First-principles data

Task: estimate the HSE06 result for Mg3HgTeSe3 in Ima2, orthorhombic.
Answer: calculated band gap 1.9 eV

Task: estimate the PET-MAD-S 1.6+D3(BJ) (machine-learned potential) result for C3H9ClSi in P21/m (+3.6% shear strain between [001] and [010]).
Answer: energy difference ΔE with respect to the unstrained lattice 0.180 meV per atom and shear component of the stress tensor 0.143 GPa

Q: What does SevenNet-0 (machine-learned potential) give for Hg4Ag5 in I4/mmm, tetragonal?
A: The enthalpy of formation is 0.1 eV atom⁻¹.

Task: estimate the PBEsol result for Ba2NiGe2O7 in P-421m, tetragonal.
Answer: enthalpy of formation -2.1 eV atom⁻¹

Q: What does PBEsol+DMFT give for CaCoF5 in C2/m, monoclinic ((001) plane strained biaxially by -2%)?
A: The calculated band gap is 3.8 eV.

Q: What does PBEsol give for ZnRhSi2 in P4/nmm, tetragonal (+3% strain applied along the [010] axis)?
A: The average volume per atom is 14 A^3/atom.

Task: estimate the PET-OMat-S (machine-learned potential) result for Ba3Pb2Ge2 in Immm, orthorhombic (remark: without LO-TO splitting).
Answer: top zone-centre optical mode 151 1/cm

Task: estimate the r2SCAN result for TaNiB in Cmcm (at 4 GPa).
Answer: average volume per atom 11 A^3/atom

Task: estimate the r²SCAN+D3(BJ) result for AlGaTe2 in Cm (+3% biaxial strain in the (001) plane).
Answer: calculated direct band gap 0.824 eV

Q: What does PBEsol give for ZrTa2Fe3 in P4/mmm, tetragonal (biaxially strained by +2.4% in the (001) plane, cell otherwise fixed) (remark: doubtful)?
A: The energy difference ΔE with respect to the unstrained lattice is 23.15 meV per atom.

Task: estimate the r2SCAN result for Hf2CoAl3 in P63/mmc, hexagonal.
Answer: mean density of states in a window of roughly ±0.4 eV centred on EF 0.597 states/eV per atom, degree of spin polarisation around EF 19.42 %, Voigt–Reuss–Hill shear modulus 106.1 GPa, E_VRH 253.1 GPa, second-order elastic constant C11 272.6 GPa and second-order elastic constant C12 71.18 GPa

Q: What does HSE06 give for Cd4Zn2S3Te3 in P3m1, trigonal?
A: The effective mass of electrons is 0.14 m_e.

Q: What does HSE06 give for Ca2Au5Al2 in P4/mmm, tetragonal ((100) plane strained biaxially by +1%) (remark: doubtful)?
A: The mean density of states in a window of roughly ±0.2 eV centred on EF is 0.272 states/eV per atom.

Task: estimate the PBEsol result for NiAgCu2In2 in P3m1, trigonal (remark: without LO-TO splitting).
Answer: top zone-centre optical mode 199 1/cm

Q: What does PBEsol give for MnS (manganous sulfide) in P42/mnm, tetragonal (under 2.5 GPa)?
A: The directionally averaged hole effective mass (harmonic mean) is 2.474 m_e and the maximum spin magnetic moment on a single atom is 3.483 Bohr magnetons.
Measurements on MnS (α, Fm-3m) at ambient pressure find an ordered moment of 5 μB (for Mn, low temperature, neutron diffraction).

Q: What does WC give for MnAl6Si2 in P-62m, hexagonal?
A: The mean density of states in a window of roughly ±0.2 eV centred on EF is 0.334 states/eV per atom.

Task: estimate the MS-PBEl result for Ca2ScBiO6 in Fm-3m, cubic.
Answer: calculated band gap 2.5 eV

Task: estimate the GW (G0W0@PBE) result for zinc-blende cadmium(II) selenide in F-43m, cubic.
Answer: calculated band gap 1.2 eV
When CdSe (F-43m) is measured, the band gap is 1.7 eV (sphalerite, 300 K, direct).

Q: What does r2SCAN give for SrBa2YTe4 in P2/m, monoclinic?
A: The volumetric mass density is 5.287 g cm⁻³, the average nearest-neighbour interatomic distance is 3.267 Å, the lattice parameter a is 8.190 Å, the lattice parameter b is 4.704 Å, the cell length c is 8.292 Å and the β angle of the conventional unit cell is 109.0 deg.

Task: estimate the HSE06+D3(BJ) result for C6H5FN2 in P-1 (at 1.5 GPa) (remark: doubtful).
Answer: directionally averaged hole effective mass (harmonic mean) 3.946 m_e

Task: estimate the r2SCAN result for K2ScRuO6 in Fm-3m, cubic.
Answer: Hill-averaged Poisson ratio 0.247, speed of sound (longitudinal, polycrystalline) 7.899 km s⁻¹, transverse wave speed cT in a polycrystalline solid 4.580 km s⁻¹ and ΘD (elastic) 649.6 K

Q: What does PBEsol give for MnSn6 in Cmcm, orthorhombic?
A: The average volume per atom is 24 A^3/atom.

Task: estimate the vdW-DF-cx result for KOsOBr4 in C2/m, monoclinic.
Answer: mean density of states in a window of roughly ±0.2 eV centred on EF 0.905 states/eV per atom

Task: estimate the HSE06 result for Hf4NbN4 in I4/m, tetragonal.
Answer: enthalpy of formation -1.6 eV atom⁻¹

Task: estimate the HSE06+D3(BJ) result for Zr2GeBiTe2 in P-4m2, tetragonal (remark: doubtful: it includes the strain energy of another functional's geometry).
Answer: enthalpy of formation -0.8 eV atom⁻¹

Q: What does r2SCAN give for Mg3RuPd2InGe2 in Amm2, orthorhombic?
A: The enthalpy of formation is -0.4 eV atom⁻¹.

Q: What does PBEsol give for AgInOS in P21/c, monoclinic?
A: The median photon energy hν for optical transitions is 4.273 eV.

Task: estimate the r2SCAN result for TlSbP2S6 in P21, monoclinic.
Answer: enthalpy of formation -0.4 eV atom⁻¹

Task: estimate the PBEsol result for Ga2TeSe2 in P1 (+2.4% biaxial strain in the (001) plane, other dimensions held).
Answer: effective mass of electrons 0.14 m_e

Q: What does OFR2 give for SrN6 in P21/m, monoclinic (+1.5% strain applied along the [100] axis)?
A: The threshold energy for strong absorption (10 per micrometer) is 4.269 eV, the 589 nm reflectivity is 13.63 %, the index of refraction n for 589 nm light is 2.171, the absorption index k at 589 nm is 0.000, the index of refraction n for 193 nm light is 0.495 and the absorption index k at 193 nm is 1.662.

Task: estimate the r2SCAN result for In3Al3P2As4 in P3m1, trigonal ((0001) plane strained biaxially by +0.75%).
Answer: directionally averaged hole effective mass (harmonic mean) 0.210 m_e, energy difference ΔE with respect to the unstrained lattice 1.253 meV per atom and mean in-plane normal stress in the tension-positive convention 1.093 GPa

Task: estimate the r2SCAN result for Co3Ag4Cu5 in P3m1, trigonal.
Answer: calculated band gap 0.0 eV